Computed values

At the DFT (r2SCAN) level, a Zn atom (bonded to 4 O; 3.99 Å from the defect) at an O vacancy holding two H (charge +2; as one H on metal and a hydroxyl; the missing O was bonded to 1 In and 3 Zn; nearest metals Zn at 1.7 Å, In at 1.9 Å, Zn at 2.2 Å, Zn at 2.7 Å and In at 3.3 Å) in amorphous In-Zn mixed oxide with a molar In-to-Zn ratio of 1:2 (remark: not checked against measurements; a learned potential made the glass; without the cell's charged background, about 0.2 eV higher per unit of positive charge; with the core hole its sign may differ) shows an initial-state ΔBE(Zn 1s) vs. the Zn mean in the defect-free film of 0.23 eV and an initial-state chemical shift of the Zn 1s XPS binding energy from the same atom's defect-free value of -0.01 eV.
At the DFT (r2SCAN) level, a Zn atom (bonded to 4 O; 2.60 Å from the defect) at interstitial H (charge +1; as a hydroxyl; nearest metals Zn at 2.4 Å, Ga at 2.5 Å, Zn at 2.6 Å, Zn at 2.6 Å and Zn at 2.8 Å) in amorphous Ga-Zn mixed oxide with a molar Ga-to-Zn ratio of 1:5 (remark: not checked against measurements; a learned potential made the glass; includes a lasting rearrangement of the glass; without the cell's charged background, about 0.2 eV higher per unit of positive charge; with the core hole its sign may differ) shows an initial-state ΔBE(Zn 1s) vs. the Zn mean in the defect-free film of -0.27 eV and an initial-state chemical shift of the Zn 1s XPS binding energy from the same atom's defect-free value of -0.04 eV.
According to DFT (r2SCAN), a Zn atom (neighbours O at 1.88, 1.89 and 1.93 Å; nearest metal Ga at 3.07 Å; 2.64 Å from the defect) at an O vacancy (charge +2; the missing O was bonded to 1 In, 1 Ga and 1 Zn; nearest metals Ga at 2.4 Å, In at 2.5 Å, Zn at 2.6 Å, Ga at 2.8 Å and Zn at 3.3 Å) in amorphous InGaZnO4 of low density (5.24 g/cm³) (remark: not checked against measurements; a learned potential made the glass; without the cell's charged background, about 0.2 eV higher per unit of positive charge; with the core hole its sign may differ) has an initial-state ΔBE(Zn 1s) vs. the Zn mean in the defect-free film of 0.88 eV and an initial-state chemical shift of the Zn 1s XPS binding energy from the same atom's defect-free value of 1.05 eV.
At the DFT (r2SCAN) level, a Zn atom (bonded to 4 O; 3.73 Å from the defect) at an O vacancy holding one H (charge -1; as H on metal; the missing O was bonded to 1 Ga and 2 Zn; nearest metals Ga at 1.8 Å, Zn at 1.9 Å, Zn at 2.5 Å, Ga at 2.9 Å and Zn at 3.4 Å) in In-Ga-Zn oxide (amorphous, 1:3:6 metal atomic ratio) (remark: not checked against measurements; a learned potential made the glass; it may ionize in a larger cell; metals trap two of the electrons, and in HSE06 such forms are almost never as stable as charge +1; without the cell's charged background, about 0.2 eV higher per unit of positive charge; with the core hole its sign may differ) shows an initial-state ΔBE(Zn 1s) vs. the Zn mean in the defect-free film of 0.09 eV and an initial-state chemical shift of the Zn 1s XPS binding energy from the same atom's defect-free value of 0.13 eV.
At the DFT (r2SCAN) level, a Zn atom (bonded to 4 O; 2.67 Å from the defect) at an O vacancy holding one H (charge +1; as H on metal; the missing O was bonded to 1 Ga and 3 Zn; nearest metals Ga at 1.9 Å, Zn at 2.1 Å, Zn at 2.7 Å, Ga at 2.8 Å and Zn at 3.1 Å) in amorphous Ga-Zn oxide (Ga:Zn = 1:1) (remark: not checked against measurements; a learned potential made the glass; without the cell's charged background, about 0.2 eV higher per unit of positive charge; with the core hole its sign may differ) shows an initial-state ΔBE(Zn 1s) vs. the Zn mean in the defect-free film of 0.58 eV and an initial-state chemical shift of the Zn 1s XPS binding energy from the same atom's defect-free value of 0.47 eV.
According to DFT (r2SCAN), a Zn atom (bonded to 5 O; 3.88 Å from the defect) at an O vacancy holding two H (charge 0; as two H on metals; the missing O was bonded to 2 Ga and 1 Zn; nearest metals Zn at 1.7 Å, Ga at 2.3 Å, Ga at 2.3 Å, Zn at 3.4 Å and Ga at 3.4 Å) in amorphous Ga-Zn mixed oxide with a molar Ga-to-Zn ratio of 1:2 (remark: not checked against measurements; a learned potential made the glass; with the core hole its sign may differ) has an initial-state ΔBE(Zn 1s) vs. the Zn mean in the defect-free film of -0.29 eV and an initial-state chemical shift of the Zn 1s XPS binding energy from the same atom's defect-free value of -0.18 eV.
According to DFT (r2SCAN), a Zn atom (bonded to 4 O; 3.53 Å from the defect) at an O vacancy holding one H (charge +1; as H on metal; the missing O was bonded to 3 In; nearest metals In at 1.7 Å, In at 2.0 Å, In at 3.3 Å, Zn at 3.5 Å and In at 3.6 Å) in amorphous In-Zn mixed oxide with a molar In-to-Zn ratio of 2:1 (remark: not checked against measurements; a learned potential made the glass; includes a lasting rearrangement of the glass; without the cell's charged background, about 0.2 eV higher per unit of positive charge; with the core hole its sign may differ) has an initial-state ΔBE(Zn 1s) vs. the Zn mean in the defect-free film of 0.10 eV and an initial-state chemical shift of the Zn 1s XPS binding energy from the same atom's defect-free value of -0.21 eV.